Calculated properties

RbNaHg₂Br₆ in R3̄, #148 was studied in DFT-HSE06, where its CBM effective mass equals 0.49 m₀. Within HISS, LiTlCl₄ in C2/m, #12 is found to have a CBM effective mass of 0.57 m₀. Cs₂CuAgO₂ in Fmmm, #69 was studied in DFT-PBEsol, where its CBM effective mass equals 0.39 m₀. CaMnF₆ in C2/m, #12 was studied in HSEsol (remark: doubtful), where its CBM effective mass equals 2.32 m₀. Within DFT-PBEsol, HgAl₂SnO₆ in R3̄, #148 is found to have a CBM effective mass of 0.29 m₀. Mo4TeS7 in R3m was studied in rev-vdW-DF2, where its CBM effective mass equals 0.66 m₀. A sheet of CdBr2 in R-3m (4 layers) was studied in HSE12s, where its CBM effective mass equals 0.30 m₀. Within DFT-r2SCAN, RhTaO₄ in P2/c, #13 is found to have a CBM effective mass of 0.71 m₀. Within DFT-r2SCAN, Ra₂SrCd₆As₆ in P3̄1m, #162 is found to have a CBM effective mass of 0.05 m₀. Within HLE17, Cd2HfTiO6 in R3 (remark: doubtful) is found to have a CBM effective mass of 4.77 m₀. CsBi₂F₇ in Cmmm, #65 was studied in r²SCAN+SOC (remark: doubtful), where its CBM effective mass equals 0.87 m₀. Within r²SCAN+SOC, CaLaPTe in R3m, #160 is found to have a CBM effective mass of 0.39 m₀. Li₄ZnN₂ in R3̄m, #166 was studied in DFT-PBEsol, where its CBM effective mass equals 0.63 m₀. Cs₂NaScH₆ in Fm3̄m, #225 was studied in LDA+SOC, where its CBM effective mass equals 0.85 m₀. Within DFT-PBEsol, CsRb₃Pb₄Br₁₂ in Im3̄m, #229 is found to have a CBM effective mass of 0.19 m₀. BaHfSe₃ in Cmcm, #63 was studied in optB88-vdW, where its CBM effective mass equals 0.24 m₀. Within vdW-DF-C09, MgHgZn2S4 in Cm is found to have a CBM effective mass of 0.15 m₀. Within TASK, Ga₂SiGeO₆ in P31m, #157 is found to have a CBM effective mass of 0.34 m₀. Ni₃CdO₇ in R3̄, #148 was studied in DFT-PBEsol (remark: doubtful), where its CBM effective mass equals 1.52 m₀. Within HSE06+D3, a freestanding sheet of NbSe₂Cl₂ in P1̄, #2 (1 layer) is found to have a CBM effective mass of 1.32 m₀. Cs4Rb4Te3Se in I4mm was studied in DFT-PBEsol, where its CBM effective mass equals 0.31 m₀. Within DFT-r2SCAN, SnPb₂P₂Se₆ in P3, #143 is found to have a CBM effective mass of 0.51 m₀. HBiSe₂O₆ in Cmc2₁, #36 was studied in HLE16 (remark: doubtful), where its CBM effective mass equals 1.18 m₀. Within rVV10, Al₂S₂Se in C2/m, #12 is found to have a CBM effective mass of 0.65 m₀. GaAl4PSb4 in Imm2 was studied in TASK, where its CBM effective mass equals 0.24 m₀. Rb₂AlGaSe₃S in P1, #1 was studied in r²SCAN-L, where its CBM effective mass equals 0.34 m₀. Within DFT (LDA), W₂Mo₃S₉Se in Cm, #8 (remark: doubtful) is found to have a CBM effective mass of 0.65 m₀. Within r²SCAN-L, HMgOF in Pmn2₁, #31 is found to have a CBM effective mass of 0.48 m₀. ZrSi₃S₈ in P3̄m1, #164 was studied in rVV10 (remark: doubtful: the gap is so narrow that the bands may be inverted), where its CBM effective mass equals 0.37 m₀. Within SCAN+rVV10, Na₂Pb₂S₃ in C2/m, #12 is found to have a CBM effective mass of 0.48 m₀. Within DFT-r2SCAN, CaLu₂O₄ in Cmcm, #63 is found to have a CBM effective mass of 0.71 m₀. Within TM, Ca₃HfTi₂Ir₃Ga₃ in Imm2, #44 (remark: doubtful) is found to have a CBM effective mass of 1.01 m₀.